DFT results

Li₂AgSn (F-43m)
functional: r2SCAN meta-GGA
lowest zone-centre optic mode frequency (negative when imaginary): 120.8 cm⁻¹

hexagonal rhenium diboride, under uniaxial strain of +2% in the [1-100] direction, other dimensions fixed
functional: GGA-PBEsol
lowest zone-centre optic mode frequency (negative when imaginary): 147.8 cm⁻¹

BeMgO₂ (P3m1)
functional: SevenNet-0 (machine-learned potential)
lowest zone-centre optic mode frequency (negative when imaginary): 74.53 cm⁻¹

LiLaRu₂O₆ (P4/mmm)
functional: SevenNet-l3i5 (machine-learned potential)
lowest zone-centre optic mode frequency (negative when imaginary): -261.5 cm⁻¹

BeMg2O3 (Imm2)
functional: MACE-MPA-0 (machine-learned potential)
lowest zone-centre optic mode frequency (negative when imaginary): 213.6 cm⁻¹

NaYAsBr (P4/mmm), (001) in-plane biaxial strain of -2%
functional: GGA-PBEsol
lowest zone-centre optic mode frequency (negative when imaginary): 62.82 cm⁻¹

C15 NaAu₂
functional: SevenNet-l3i5 (machine-learned potential)
lowest zone-centre optic mode frequency (negative when imaginary): 41.31 cm⁻¹

CdPSe₃, freestanding sheet, in-plane εxx = εyy = +1%
functional: r2SCAN meta-GGA
remark: doubtful
lowest zone-centre optic mode frequency (negative when imaginary): 23.18 cm⁻¹

TiSi (titanium monosilicide) (Cmmm)
functional: DFT-LDA
lowest zone-centre optic mode frequency (negative when imaginary): 149.5 cm⁻¹

Ta₂TiW₂C₅ (C2/m)
functional: PET-OMAD-S (machine-learned potential)
lowest zone-centre optic mode frequency (negative when imaginary): 73.96 cm⁻¹

PtPd₂Ni (Pmm2)
functional: PET-OMat-S (machine-learned potential)
lowest zone-centre optic mode frequency (negative when imaginary): 82.15 cm⁻¹

Mg₂ZnO₃ (P-3m1), uniaxial strain ε = +2% along [0001]
functional: GGA-PBE
lowest zone-centre optic mode frequency (negative when imaginary): 121.5 cm⁻¹